First-principles data

LAK on r2SCAN geometries predicts that Cl-doped CdTe (F-43m, 4.5×10²⁰ cm⁻³, 3.12% of Te sites substituted) (periodic dopant array, charge state q = 0, cell fixed to the undoped r2SCAN+rVV10 lattice, no SOC) (remark: the same calculation in HSE06 missed its lab check) has a Burstein–Moss shift of the undoped host at the same electron concentration in the rigid-band approximation of 1.079 eV, a Drude effective mass of the dopant-free host with as many conduction electrons, modelled with rigid bands of 0.356 m₀ and an unscreened intraband plasma energy ħω_p of the dopant-free host with the Fermi level rigidly shifted to the same electron density of 1.32 eV.
LAK on r2SCAN+rVV10 geometries gives γ-InSe (R3m) doped with As on 3.12% of the Se sites (5.3×10²⁰ cm⁻³) (bulk vdW solid, neutral dopant array, 3-fold In-coordinated site in the lower half of the layer (z), undoped-host lattice parameters from r2SCAN+rVV10, site point group 3m, SOC off) (remark: the same calculation in HSE06 missed its lab check; another form is close in energy, and other methods may prefer it) an optical band gap widening of 0.464 eV.
r2SCAN gives GaSb (space group F-43m) doped with Be to 1.1×10²¹ cm⁻³ (6.25% substitution of Ga) (periodic dopant array, charge state q = 0, cell fixed to the undoped r2SCAN+rVV10 lattice, no SOC) (remark: the same calculation in HSE06 missed its lab check) a Burstein–Moss shift of the undoped host at the same hole concentration in the rigid-band approximation of 0.711 eV, an optical mass m_opt of the pristine host in the rigid-band approximation (RBA) at equivalent hole doping of 0.348 m₀ and a ħω_p (unscreened, undoped host in the RBA, equal hole density) of 2.09 eV.
r2SCAN gives Se-doped GaSb (F-43m, 5.5×10²⁰ cm⁻³, 3.12% of Sb sites substituted) (periodic dopant array, charge state q = 0, cell fixed to the undoped r2SCAN+rVV10 lattice, no SOC) (remark: the same calculation in HSE06 missed its lab check; the sampled k-points may miss some valleys) a blue shift of the absorption edge of the undoped host at the same electron concentration in jellium of 0.587 eV, a m*e,opt of the undoped host at matched carrier density with jellium compensation of 0.170 m₀ and an unscreened ħω_p (undoped host, same electron count, jellium background) of 2.11 eV.